DFT results

Task: estimate the HSE06 result for the tetragonal AuK5I4 (001) surface (space group I4/mmm) (t_film = 17.3 Å).
Answer: electron affinity 1.96 eV

Q: What does PBEsol give for the monoclinic Sn2Au3Pd4 (010) surface (space group C2/m) (t_film = 8.3 Å)?
A: The work function is 4.84 eV.

Q: What does LDA give for a two-dimensional (2D) nanosheet of monoclinic VMo2Se6 (space group Cm) (2-layer)?
A: The density of states within about 0.2 eV of the Fermi level is 0.381 states/eV per atom, the spin polarisation near the Fermi level is -15.34 % and the largest spin moment on one atom is 0.686 μB.

Q: What does PBEsol give for tetragonal InZn2LaMg (space group I-4m2)?
A: The elastic constant C33 is 100.5 GPa, the elastic constant C44 is 46.94 GPa, the Poisson's ratio (Hill average) is 0.249, the longitudinal speed of sound in a polycrystal is 4.329 km/s, the transverse speed of sound in a polycrystal is 2.503 km/s and the elastic Debye temperature is 295.9 K.

Q: What does HSE06 give for the orthorhombic Sn4RhLa2 (110) surface (space group Amm2) (t_film = 6.5 Å) (remark: doubtful: it includes the strain energy of another functional's geometry)?
A: The surface energy is 0.81 J/m².

Task: estimate the MEAM (force field) result for monoclinic Co5Cr (space group Cm).
Answer: shear modulus (Hill average) 68.84 GPa, Young's modulus (Hill average) 185.5 GPa, Poisson's ratio (Hill average) 0.347, longitudinal speed of sound in a polycrystal 5.832 km/s, transverse speed of sound in a polycrystal 2.821 km/s and elastic Debye temperature 423.2 K

Q: What does PBEsol give for tetragonal PbZrO4 (space group I41/a)?
A: The calculated smallest direct gap is 1.574 eV.

Task: estimate the rMS-RPBEl result for a neutral Ga-on-Bi antisite defect in rhombohedral SnGaBiTe (space group R3m) (28-atom host supercell).
Answer: density of states within about 0.4 eV of the Fermi level 0.129 states/eV per atom

Task: estimate the HSEsol result for the (100) surface of Mg2Zn2Al (space group P4/mbm) (9.9 Å film).
Answer: work function 3.59 eV

Q: What does AM05 give for the monoclinic LaRb3Cl6 (010) surface (space group C2/m) (t_film = 12.0 Å)?
A: The ionization energy is 6.63 eV.

Task: estimate the HISS result for the orthorhombic LiSb3O4Cl2 (110) surface (space group Amm2) (t_film = 3.7 Å).
Answer: calculated band gap 4.36 eV

Task: estimate the HSE06 result for the rhombohedral SnGe4S2Te3 (11-20) surface (space group R3m) (t_film = 8.1 Å) (remark: doubtful: it includes the strain energy of another functional's geometry).
Answer: surface energy 0.17 J/m²

Q: What does mTASK give for monoclinic In2Te5 (space group C2/m)?
A: The electron effective mass is 0.38 electron masses.

Q: What does HISS give for trigonal RhMnP (space group P31m)?
A: The density of states within about 0.4 eV of the Fermi level is 0.353 states/eV per atom, the spin polarisation near the Fermi level is -14.11 % and the largest spin moment on one atom is 4.075 μB.

Task: estimate the PBEsol result for a Pb atom occupying an In lattice site (next to 2 Ir) in orthorhombic In4IrSr (space group Pmma) (substituted fraction x = 1/16).
Answer: density of states within about 0.4 eV of the Fermi level 0.254 states/eV per atom

Task: estimate the PBEsol+DMFT result for the monoclinic Ga2Mn2Sc2C (100) surface (space group C2/m) (t_film = 8.7 Å).
Answer: largest lasting moment of a d shell in the paramagnet 3.744 μB and largest instantaneous moment of a d shell 3.858 μB

Task: estimate the MACE-MPA-0 (machine-learned potential) result for tetragonal AuCo4Ru4 (space group I4/mmm).
Answer: bulk modulus 215 GPa

Q: What does PET-OMat-S+D3(BJ) (machine-learned potential) give for monoclinic In2PSb (space group C2)?
A: The bulk modulus is 50 GPa.

Task: estimate the PBEsol result for a slab model of the (110) surface of ThSe (film thickness ~10 Å).
Answer: lattice constant a 3.605 Å, lattice constant b 5.099 Å, mean distance to the nearest neighbour 3.072 Å and height between the outermost atoms 7.629 Å

Q: What does HSE06 give for the trigonal VMnRbBr6 (11-20) surface (space group P312) (t_film = 6.7 Å)?
A: The electron affinity is 4.73 eV.

Q: What does PBEsol give for a neutral Sn vacancy defect (8-fold site) in orthorhombic Sn2Pt3 (space group Cmcm) (30-atom host supercell)?
A: The density of states within about 0.4 eV of the Fermi level is 0.404 states/eV per atom.

Task: estimate the PBEsol result for neutral interstitial O in triclinic KMgH9C2O10 (space group P-1) (46-atom host supercell).
Answer: net spin moment of the cell 2 μB and largest spin moment on one atom 1.538 μB

Q: What does MS0 give for orthorhombic HfLa2 (space group Immm)?
A: The density of states within about 0.4 eV of the Fermi level is 1.384 states/eV per atom.

Task: estimate the r2SCAN result for a Mn atom occupying a Cu lattice site in tetragonal CuSrF4 (space group I4/mcm) (substituted fraction x = 1/4).
Answer: calculated widest gap near the Fermi level 2.515 eV and calculated gap between filled and empty levels 0.029 eV

Task: estimate the r2SCAN result for RuFeIrSi (space group F-43m).
Answer: magnetic moment 1.13 μB per atom

Q: What does HSE06 give for a neutral Pb vacancy (site 3 of 4) in Pb7S5Se2 (space group R-3m) (42-atom cell)?
A: The calculated widest gap near the Fermi level is 0.967 eV and the calculated gap between filled and empty levels is 0.000 eV.

Q: What does PBEsol give for a slab model of the (110) surface of InNbZr2 (about 12 Å thick, with aluminum in place of the outermost indium)?
A: The calculated band gap is 0.00 eV.

Task: estimate the PBEsol result for a slab model of the (11-20) surface of Al3GaP3As (~10 Å thick, indexed on the ordered crystal's axes, outermost As replaced by N).
Answer: mean distance to the nearest neighbour 2.249 Å, height between the outermost atoms 8.022 Å and distance from a replaced site to the nearest atom of the rest of the film 1.815 Å

Q: What does r2SCAN give for Se substituting for O in α-cristobalite GeO2 (space group P41212) (1 in 16)?
A: The substitution energy is 2.88 eV.

Q: What does HISS give for a two-dimensional (2D) nanosheet of rhombohedral La2GeI2 (space group R-3m) (layer number N = 1)?
A: The ionization energy is 5.32 eV.

Task: estimate the HISS result for tetragonal GaPt6Y (space group P4/mmm).
Answer: density of states within about 0.4 eV of the Fermi level 0.462 states/eV per atom

Q: What does rVV10+U give for infinite-layer CuSrO2?
A: The density of states within about 0.4 eV of the Fermi level is 0.201 states/eV per atom.